Computed values

DFT-HSE06 run on β-Ga2O3, Li atom occupying a Ga lattice site, charge 0, spin 1, on the Ga site with 4 O at a mean 1.84 Å, about C1 symmetry, nucleus: O with 2 Ga at 1.89 to 2.01 Å and 1 Li at 1.94 Å, 2.98 Å from the atom with the most spin finished: ¹⁷O hyperfine coupling (Axx + Ayy + Azz)/3 = -29.4 MHz, anisotropic part b of the ¹⁷O hyperfine interaction (A∥ = a_iso + 2b) = -63.4 MHz, ¹⁷O quadrupolar coupling constant CQ = -12.6 MHz, η_EFG = 0.52, local spin population from Voronoi analysis = 0.834 electrons, PAW-sphere s spin population of the atom = 0.013 electrons
DFT-HSE06 run on bixbyite Y2O3, Zn atom occupying an Y lattice site, charge 0, spin 1/2, on the Y site with 6 O at a mean 2.28 Å, about C1 symmetry, nucleus: O with 1 Zn at 2.21 Å and 3 Y at 2.29 to 2.33 Å, 2.95 Å from the atom with the most spin (remark: a lower, rearranged state exists) finished: ¹⁷O hyperfine coupling (Axx + Ayy + Azz)/3 = -6.31 MHz, anisotropic part b of the ¹⁷O hyperfine interaction (A∥ = a_iso + 2b) = -7.77 MHz, ¹⁷O quadrupolar coupling constant CQ = -3.21 MHz, η_EFG = 0.16, local spin population from Voronoi analysis = 0.045 electrons, PAW-sphere s spin population of the atom = 0.001 electrons
DD-PBE0 on HSE06 geometries run on rock-salt MgO, complex formed by a vacant Mg site and a Ti atom occupying a Mg lattice site, charge +1, spin 1/2, about Cs symmetry, nucleus: O with 5 Mg at 2.01 to 2.07 Å, 3.06 Å from the atom with the most spin, mean of 2 alike (remark: HSE06, which gave the structure, may spread the hole too far) finished: ¹⁷O hyperfine coupling (Axx + Ayy + Azz)/3 = -3.60 MHz, anisotropic part b of the ¹⁷O hyperfine interaction (A∥ = a_iso + 2b) = -4.03 MHz, ¹⁷O quadrupolar coupling constant CQ = 1.16 MHz, local spin population from Voronoi analysis = 0.021 electrons
PBEsol on HSE06 geometries run on α-Al2O3 (R-3c, no. 167), complex formed by a F atom occupying an O lattice site and a F atom occupying an O lattice site, charge +1, spin 1/2, about C2 symmetry, nucleus: O with 4 Al at 1.85 to 2.00 Å, 3.64 Å from the atom with the most spin (remark: this charge is never the stable one) finished: ¹⁷O hyperfine coupling (Axx + Ayy + Azz)/3 = -17.5 MHz, anisotropic part b of the ¹⁷O hyperfine interaction (A∥ = a_iso + 2b) = -1.23 MHz, ¹⁷O quadrupolar coupling constant CQ = 2.47 MHz, local spin population from Voronoi analysis = 0.014 electrons
r2SCAN on HSE06 geometries run on monoclinic ZrO2 (P21/c), Ga on Zr's site next to Nb on Zr's site, charge -1, spin 1/2, about C1 symmetry, nucleus: O with 3 Zr at 2.15 to 2.27 Å and 1 Nb at 2.19 Å, 2.19 Å from the atom with the most spin (remark: in a test radical the isotropic part was over 25% off the all-electron value) finished: ¹⁷O hyperfine coupling (Axx + Ayy + Azz)/3 = -2.07 MHz, anisotropic part b of the ¹⁷O hyperfine interaction (A∥ = a_iso + 2b) = -3.90 MHz
r2SCAN on HSE06 geometries run on polar orthorhombic HfO2 (Pca2_1, no. 29), complex formed by a Zr atom occupying a Hf lattice site and a Ti atom occupying a Hf lattice site, charge -1, spin 1/2, about C1 symmetry, nucleus: O with 2 Hf at 2.02 to 2.10 Å and 1 Ti at 2.10 Å, 2.1 Å from the atom with the most spin (remark: the electron may be partly the host's own; in a test radical the isotropic part was over 25% off the all-electron value) finished: ¹⁷O hyperfine coupling (Axx + Ayy + Azz)/3 = 1.78 MHz, anisotropic part b of the ¹⁷O hyperfine interaction (A∥ = a_iso + 2b) = -1.45 MHz
r2SCAN on HSE06 geometries run on cubic In2O3, complex formed by a Mg atom occupying an In lattice site and a Ge atom occupying an In lattice site, charge +1, spin 1/2, on the In site with 6 O at a mean 2.18 Å and the In site with 6 O at a mean 2.19 Å, about C1 symmetry, nucleus: O with 1 Mg at 2.12 Å and 2 In at 2.29 to 2.32 Å, with the most spin (remark: a lower, rearranged state exists; in a test radical the isotropic part was over 25% off the all-electron value) finished: ¹⁷O hyperfine coupling (Axx + Ayy + Azz)/3 = -86.7 MHz, anisotropic part b of the ¹⁷O hyperfine interaction (A∥ = a_iso + 2b) = -101 MHz
r2SCAN on HSE06 geometries run on HfZrO4 (Pc), La on Zr's site next to Ta on Hf's site, polar orthorhombic phase, Hf and Zr in alternate (001) planes, charge +1, spin 1/2, about C1 symmetry, nucleus: O with 2 Zr at 2.03 to 2.18 Å and 1 Hf at 2.13 Å, 4.56 Å from the atom with the most spin (remark: a lower, rearranged state exists; in a test radical the isotropic part was over 25% off the all-electron value) finished: ¹⁷O hyperfine coupling (Axx + Ayy + Azz)/3 = -3.88 MHz, anisotropic part b of the ¹⁷O hyperfine interaction (A∥ = a_iso + 2b) = -4.29 MHz
PBEsol on HSE06 geometries run on α-quartz SiO2 (P3221), Sn on Si's site next to interstitial Na, charge 0, spin 1/2, about C1 symmetry, nucleus: O with 1 Si at 1.59 Å, 1 Sn at 2.03 Å and 1 Na at 2.19 Å, 2.03 Å from the atom with the most spin finished: ¹⁷O hyperfine coupling (Axx + Ayy + Azz)/3 = -24.9 MHz, anisotropic part b of the ¹⁷O hyperfine interaction (A∥ = a_iso + 2b) = -4.64 MHz, ¹⁷O quadrupolar coupling constant CQ = -4.88 MHz, local spin population from Voronoi analysis = 0.031 electrons
DFT-HSE06 run on HfSiO4 (I4_1/amd, no. 141), Cu atom occupying a Hf lattice site, charge 0, spin 3/2, about Cs symmetry, nucleus: O with 1 Si at 1.63 Å, 1 Cu at 1.99 Å and 1 Hf at 2.14 Å, 1.99 Å from the atom with the most spin, mean of 2 alike (remark: a lower, rearranged state exists; the ground state is unsure) finished: ¹⁷O hyperfine coupling (Axx + Ayy + Azz)/3 = -19.7 MHz, anisotropic part b of the ¹⁷O hyperfine interaction (A∥ = a_iso + 2b) = -14.2 MHz, ¹⁷O quadrupolar coupling constant CQ = 5.59 MHz, η_EFG = 0.59, local spin population from Voronoi analysis = 0.239 electrons, PAW-sphere s spin population of the atom = 0.009 electrons
PBEsol on HSE06 geometries run on rutile GeO2, Hg atom occupying a Ge lattice site, charge +1, spin 1/2, about D2h symmetry, nucleus: O with 2 Ge at 1.87 to 1.94 Å and 1 Hg at 2.00 Å, 2.0 Å from the atom with the most spin, mean of 4 alike finished: ¹⁷O hyperfine coupling (Axx + Ayy + Azz)/3 = -10.7 MHz, anisotropic part b of the ¹⁷O hyperfine interaction (A∥ = a_iso + 2b) = -8.00 MHz, ¹⁷O quadrupolar coupling constant CQ = 10.8 MHz, local spin population from Voronoi analysis = 0.045 electrons
DFT-HSE06 run on ZnGaInO4 (P2/m, no. 10), Os atom occupying a Ga lattice site, Ga and Zn ordered in rows, charge 0, spin 3/2, about Cs symmetry, nucleus: O with 2 Zn at 1.96 Å, 1 Ga at 2.00 Å and 1 Os at 2.22 Å, 2.22 Å from the atom with the most spin finished: ¹⁷O hyperfine coupling (Axx + Ayy + Azz)/3 = -39.0 MHz, anisotropic part b of the ¹⁷O hyperfine interaction (A∥ = a_iso + 2b) = -4.81 MHz, ¹⁷O quadrupolar coupling constant CQ = -1.12 MHz, η_EFG = 0.61, local spin population from Voronoi analysis = 0.168 electrons, PAW-sphere s spin population of the atom = 0.014 electrons